First-principles data

| Compound | Symmetry | Method | Remark | Formation enthalpy [eV atom⁻¹] |
|---|---|---|---|---|
| intermetallic ZrMoCu<sub>6</sub> | Pmm2, no. 25 | PW91 | doubtful: it includes the strain energy of another functional's geometry | 0.06 |
| TaMoTe4 | P-6m2 | rev-vdW-DF2 | - | -0.27 |